DFT results

crystal; symmetry; case; method; theoretical band gap [eV]
GeIn₂Se₂; P3̄m1; -; DD-RSH-CAM with spin-orbit coupling; 1.1
MnS₃₂Ti₁₅; R3̄m; -; r2SCANh; 0.3
CoFeS₈Ti₄; P1̄; -; r2SCAN; 0.0
CaWO4; I41/a; -; DD-r2SCANH with spin-orbit coupling; 7.0
Ca₃F₄₀SnTi₈; Cm; -; PBE0; 4.9
MgBe2N2; P-3m1; -; HSE06; 5.4
FeIr₆O₃₆Sc₁₇; P1; -; HSE06; 2.4
Se₄V₅; I4/m; spin polarization neglected; r2SCAN; 0.0
Nb₂Te₃; C2/m; spin polarization neglected; r2SCAN+rVV10; 0.0
Mg₂O₃Zn; P3̄m1; -; r2SCAN; 3.9
SrLu2O4; Pnma; -; r2SCAN; 4.1
B₂Ti₃; P4/mbm; -; PBEsol; 0.0